Computed values

r2SCAN run on SrPt3Al5 [Cmcm] (remark: metallic, and in good metals electrons carry most of the heat) finished: B/G = 2.47, speed of sound (longitudinal) = 4.67 km s⁻¹, S-wave velocity VS = 2.40 km s⁻¹, average sound speed v_avg = 2.68 km s⁻¹, Debye temperature = 301 K, κ_min = 0.75 W/(m K)
r2SCAN run on Bi2RuO5 [P21/c] finished: B/G = 2.35, speed of sound (longitudinal) = 3.72 km s⁻¹, S-wave velocity VS = 1.94 km s⁻¹, average sound speed v_avg = 2.17 km s⁻¹, Debye temperature = 263 K, κ_min = 0.70 W/(m K)
r2SCAN run on La2H4Se [No. 166] finished: B/G = 1.58, speed of sound (longitudinal) = 4.88 km s⁻¹, S-wave velocity VS = 2.86 km s⁻¹, average sound speed v_avg = 3.17 km s⁻¹, Debye temperature = 379 K, κ_min = 0.95 W/(m K)
r2SCAN+rVV10 run on C2H10Ga2Ge4N2O12 [No. 2] finished: B/G = 1.91, speed of sound (longitudinal) = 4.69 km s⁻¹, S-wave velocity VS = 2.61 km s⁻¹, average sound speed v_avg = 2.90 km s⁻¹, Debye temperature = 399 K, κ_min = 1.2 W/(m K)
r2SCAN+rVV10 run on La6Al2ON [No. 225] (remark: metallic, and in good metals electrons carry most of the heat) finished: B/G = 1.61, speed of sound (longitudinal) = 4.70 km s⁻¹, S-wave velocity VS = 2.74 km s⁻¹, average sound speed v_avg = 3.04 km s⁻¹, Debye temperature = 307 K, κ_min = 0.65 W/(m K)
r2SCAN run on Y2Co3NiP4 [P-4m2] (remark: metallic, and in good metals electrons carry most of the heat) finished: B/G = 1.81, speed of sound (longitudinal) = 6.62 km s⁻¹, S-wave velocity VS = 3.74 km s⁻¹, average sound speed v_avg = 4.16 km s⁻¹, Debye temperature = 515 K, κ_min = 1.4 W/(m K)
r2SCAN run on Nb5PdPt4 [P4/mmm] (remark: metallic, and in good metals electrons carry most of the heat) finished: B/G = 2.10, speed of sound (longitudinal) = 5.30 km s⁻¹, S-wave velocity VS = 2.86 km s⁻¹, average sound speed v_avg = 3.19 km s⁻¹, Debye temperature = 376 K, κ_min = 0.96 W/(m K)
r2SCAN+U run on yttrium titanium vanadium oxide (Y2TiVO6) [No. 14] finished: B/G = 2.05, speed of sound (longitudinal) = 7.55 km s⁻¹, S-wave velocity VS = 4.11 km s⁻¹, average sound speed v_avg = 4.58 km s⁻¹, Debye temperature = 605 K, κ_min = 1.7 W/(m K)
r2SCAN+U run on manganese vanadium oxide (MnV3O8) [No. 5] finished: B/G = 0.43, speed of sound (longitudinal) = 2.80 km s⁻¹, S-wave velocity VS = 2.11 km s⁻¹, average sound speed v_avg = 2.26 km s⁻¹, Debye temperature = 237 K, κ_min = 0.48 W/(m K)
r2SCAN run on intermetallic Ba8Ga7 [No. 198] finished: B/G = 1.82, speed of sound (longitudinal) = 2.91 km s⁻¹, S-wave velocity VS = 1.64 km s⁻¹, average sound speed v_avg = 1.83 km s⁻¹, Debye temperature = 164 K, κ_min = 0.31 W/(m K)
r2SCAN run on lanthanum manganese ruthenium germanide (LaMnRuGe2) [No. 119] (remark: metallic, and in good metals electrons carry most of the heat) finished: B/G = 1.69, speed of sound (longitudinal) = 5.00 km s⁻¹, S-wave velocity VS = 2.87 km s⁻¹, average sound speed v_avg = 3.19 km s⁻¹, Debye temperature = 357 K, κ_min = 0.84 W/(m K)
r2SCAN run on Gd(SO4)(OH) [P21/c] finished: B/G = 2.53, speed of sound (longitudinal) = 5.24 km s⁻¹, S-wave velocity VS = 2.67 km s⁻¹, average sound speed v_avg = 2.99 km s⁻¹, Debye temperature = 400 K, κ_min = 1.2 W/(m K)
r2SCAN run on intermetallic La3FeIn [No. 221] (remark: metallic, and in good metals electrons carry most of the heat) finished: B/G = 2.09, speed of sound (longitudinal) = 3.49 km s⁻¹, S-wave velocity VS = 1.89 km s⁻¹, average sound speed v_avg = 2.11 km s⁻¹, Debye temperature = 204 K, κ_min = 0.43 W/(m K)
r2SCAN run on intermetallic Hf3Pd4Bi4 [No. 121] finished: B/G = 2.67, speed of sound (longitudinal) = 3.70 km s⁻¹, S-wave velocity VS = 1.85 km s⁻¹, average sound speed v_avg = 2.07 km s⁻¹, Debye temperature = 214 K, κ_min = 0.49 W/(m K)
r2SCAN run on La3Pt7Au2 [R-3m] (remark: metallic, and in good metals electrons carry most of the heat) finished: B/G = 3.16, speed of sound (longitudinal) = 3.84 km s⁻¹, S-wave velocity VS = 1.81 km s⁻¹, average sound speed v_avg = 2.04 km s⁻¹, Debye temperature = 224 K, κ_min = 0.57 W/(m K)
r2SCAN+rVV10 run on calcium gold scandium telluride (CaAuScTe3) [No. 11] finished: B/G = 2.10, speed of sound (longitudinal) = 3.33 km s⁻¹, S-wave velocity VS = 1.80 km s⁻¹, average sound speed v_avg = 2.01 km s⁻¹, Debye temperature = 198 K, κ_min = 0.42 W/(m K)